Task: estimate the RPBE result for the spinel Co₂TiO₄(100) surface (Fd3̄m).
Answer: DFT (RPBE) adsorption energy for H* 0.61 eV, OOH adsorption energy (RPBE) 3.811 eV and difference in adsorption energy (H minus OOH) calculated with the RPBE functional -3.20 eV

Q: What does r2SCAN meta-GGA give for Ca₆Ga₇O₁₆ (I4̄3d)?
A: The calculated VBM–CBM gap is 0.00 eV.

Q: What does r2SCAN meta-GGA give for Sc₁₁Ge₁₀ (I4/mmm)?
A: The elastic shear modulus is 57 GPa and the tensile modulus is 142 GPa.

Experiment gives Au2S (Pn-3m) a density of 11 g/cm³ (cubic, 298 K).
Q: What does HSEsol give for Au₂S (Pn3̄m)?
A: The calculated lowest direct bandgap is 2.69 eV, the calculated band gap with SOC is 2.24 eV, the calculated density is 9.81 g/cm3 and the energy relative to competing phases is -25 meV/atom.

Task: estimate the HSE06 hybrid DFT result for Cu₉SbAs₂S₁₂ (I4̄2m).
Answer: calculated band gap with SOC 1.08 eV, calculated density 4.50 g/cm3 and energy relative to competing phases 4 meV/atom

Task: estimate the HSE06 hybrid DFT result for ScZn8In7P8S8 (P1).
Answer: net magnetization 0.00 μB per atom

Q: What does HSE06 hybrid DFT give for Fe₂GeO₅ (P1̄)?
A: The net magnetization is 0.00 μB per atom.

Task: estimate the HSE06 hybrid DFT result for Cs₂Mg₃SnP₄ (Cm).
Answer: calculated VBM–CBM gap 0.76 eV

Q: What does r2SCAN meta-GGA give for double perovskite Ba₂MgMoO₆?
A: The calculated density is 6.14 g/cm3, the energy relative to competing phases is -38 meV/atom and the cohesive energy E_c is 5.74 eV per atom.

Q: What does r2SCAN meta-GGA give for YNiRuSi₂ (I4̄m2)?
A: The elastic shear modulus is 93 GPa and the tensile modulus is 233 GPa.

Q: What does r2SCAN meta-GGA give for the Ta₂Ni₃(001) surface (I4/mmm)?
A: The surface energy γ is 2.55 J/m².

Task: estimate the r2SCAN meta-GGA result for ZrAuGa (P6̄m2).
Answer: cell volume per atom 18.5 A^3/atom

Task: estimate the r2SCAN meta-GGA result for a neutral Cu-site vacancy in Cu₃AsS₄ (I4̄2m) (Cu-rich chemical potentials).
Answer: defect formation energy 0.61 eV

Q: What does HSEsol give for SrCa₇Sc₁₆Se₃₂ (C2/m)?
A: The calculated VBM–CBM gap is 1.43 eV.

In the lab, Mg2SnS4 (Pnma) shows a band gap of 2.05 eV (orthorhombic, approximate).
Task: estimate the HSE06 hybrid DFT result for Mg₂SnS₄ (Pnma).
Answer: calculated VBM–CBM gap 3.25 eV

Q: What does r2SCAN+rVV10 give for GeAsSe (P222₁)?
A: The ΔE_f is -0.20 eV per atom.